Simulation summary

reaction Ti(N(CH3)2)4* → Ti(N(CH3)2)3* + N(CH3)2* on Si-terminated C54-TiSi2(111) precovered with 8.8 Cl per nm², 1.82 nm² cell / harmonic transition-state theory on RPBE//rev-vdW-DF2 (remark: the surface itself rearranges; the layer rearranges into a higher form than its reference, and a lower one may exist; may include a further rebuilding of the surface; any barrier to entering the layer is left out; only an estimate, as no saddle converged; may be too fast, as any rise to the separated fragments isn't counted) / log10 of the unblocked reaction probability per gas-surface encounter at 300 °C (no blocking by the layer) -32.4
isolated neutral As–I atom pair, lowest electronic state found / scalar-relativistic r²SCAN / HOMO energy at 2.2 Å -5.26 eV / HOMO energy at 2.4 Å -5.62 eV